Computed values

Task: estimate the PBEsol result for monoclinic CaHfAg7Hg3 (Pm, no. 6).
Answer: formation enthalpy -0.08 eV atom⁻¹

Q: What does PBEsol give for rhombohedral In2GaAlS6 (R3, no. 146)?
A: The formation enthalpy is -0.70 eV atom⁻¹.

Q: What does PBEsol give for SiGeO4 (P1) (P1 order with 62% unlike pairs)?
A: The formation enthalpy is -2.28 eV atom⁻¹.

Q: What does LDA give for orthorhombic Ba2OCl2 (Ibam, no. 72)?
A: The formation enthalpy is -2.87 eV atom⁻¹.

Task: estimate the revTPSS result for tetragonal W2Mo2GeSi7 (P4mm, no. 99) (remark: doubtful: it includes the strain energy of another functional's geometry).
Answer: formation enthalpy -0.53 eV atom⁻¹

Task: estimate the r²SCAN result for tetragonal MgLaLuO4 (I4mm, no. 107).
Answer: formation enthalpy -3.42 eV atom⁻¹

Q: What does PBE give for TiPtSSe3 (P3m1) (remark: doubtful: it includes the strain energy of another functional's geometry)?
A: The formation enthalpy is -0.76 eV atom⁻¹.

Q: What does PBEsol give for YScSi2O7 (C2/m) (C2 order with 67% unlike pairs)?
A: The formation enthalpy is -3.31 eV atom⁻¹.

Task: estimate the MS2 result for tetragonal FePtNi3 (I4mm, no. 107) (remark: doubtful: it includes the strain energy of another functional's geometry).
Answer: formation enthalpy -0.02 eV atom⁻¹

Task: estimate the PBE result for rhombohedral Li2TiWO6 (R3, no. 146).
Answer: formation enthalpy -2.46 eV atom⁻¹

Task: estimate the PBE result for tetragonal CaZnO2 (P-4m2, no. 115).
Answer: formation enthalpy -2.17 eV atom⁻¹

Task: estimate the SevenNet-0 (machine-learned potential) result for monoclinic Ga3AlSbAs3 (Pm, no. 6).
Answer: formation enthalpy -0.32 eV atom⁻¹

Task: estimate the r²SCAN result for tetragonal Li2SrTa2Te7 (I4/mmm, no. 139).
Answer: formation enthalpy -0.55 eV atom⁻¹

Q: What does LDA give for orthorhombic V2SnGeH2 (Pmm2, no. 25) (remark: doubtful: it includes the strain energy of another functional's geometry)?
A: The formation enthalpy is -0.19 eV atom⁻¹.

Q: What does PBE+D3(BJ) give for orthorhombic indium sesquitelluride (In2Te3) (Immm, no. 71)?
A: The formation enthalpy is -0.21 eV atom⁻¹.
As measured, In2Te3 (F-43m) has a formation enthalpy of -47.4 kcal/mol (298 K, combustion calorimetry).

Q: What does PBEsol give for trigonal ScGa2N3 (P3m1, no. 156) (remark: doubtful: it includes the strain energy of another functional's geometry)?
A: The formation enthalpy is -0.93 eV atom⁻¹.

Q: What does r²SCAN give for cubic BaLaFeTiO6 (F-43m, no. 216)?
A: The formation enthalpy is -3.09 eV atom⁻¹.

Q: What does PBE give for rhombohedral LiZn3SbO6 (R-3c, no. 167) (remark: doubtful: it includes the strain energy of another functional's geometry)?
A: The formation enthalpy is -1.27 eV atom⁻¹.

Task: estimate the r²SCAN result for CaCH2O3Cl (C2/m) (remark: doubtful: it includes the strain energy of another functional's geometry).
Answer: formation enthalpy -1.82 eV atom⁻¹

Q: What does r²SCAN give for cubic ReO3 (Pm-3m) (started as Pm-3m)?
A: The formation enthalpy is -1.76 eV atom⁻¹.
Measurements on it find a formation enthalpy of -610.9 kJ/mol (cubic, 298 K).

Task: estimate the TPSS result for monoclinic Sn2Ge2SeTe3 (Cm, no. 8) (remark: doubtful: it includes the strain energy of another functional's geometry).
Answer: formation enthalpy -0.24 eV atom⁻¹

Q: What does r²SCAN give for cubic perovskite yttrium monoaluminate?
A: The formation enthalpy is -3.53 eV atom⁻¹.
When YAlO3 (perovskite, Pnma) is measured, the formation enthalpy is -1813.4 kJ/mol (298 K).

Q: What does PBE give for TaW3 (Ama2)?
A: The formation enthalpy is 0.04 eV atom⁻¹.

Q: What does r²SCAN give for orthorhombic HfZr2TiSi4 (Pmm2, no. 25)?
A: The formation enthalpy is -0.51 eV atom⁻¹.

Q: What does PET-OMAD-S (machine-learned potential) give for Pb5C3Ge2 (R3m)?
A: The formation enthalpy is 1.09 eV atom⁻¹.

Q: What does SevenNet-l3i5 (machine-learned potential) give for rhombohedral Zn2Si2C3 (R3m, no. 160)?
A: The formation enthalpy is 0.38 eV atom⁻¹.

Task: estimate the PBE result for InGaAsP (Pmm2) (remark: doubtful: it includes the strain energy of another functional's geometry).
Answer: formation enthalpy -0.28 eV atom⁻¹

Task: estimate the optB88-vdW result for trigonal W4Cr2CN (P-3m1, no. 164) (remark: doubtful: it includes the strain energy of another functional's geometry).
Answer: formation enthalpy 0.16 eV atom⁻¹

Task: estimate the PBEsol result for trigonal Sr2TiMnTe6 (P-3m1, no. 164).
Answer: formation enthalpy -0.78 eV atom⁻¹

Task: estimate the LDA result for triclinic AsNbO4 (P-1, no. 2) (remark: doubtful: it includes the strain energy of another functional's geometry).
Answer: formation enthalpy -2.38 eV atom⁻¹

Task: estimate the PBEsol result for BaCaCr2O6 (P4/mmm) (remark: not the ground state).
Answer: formation enthalpy -2.45 eV atom⁻¹

Q: What does rVV10 give for monoclinic Ru2NbCN2 (Pm, no. 6)?
A: The formation enthalpy is 0.06 eV atom⁻¹.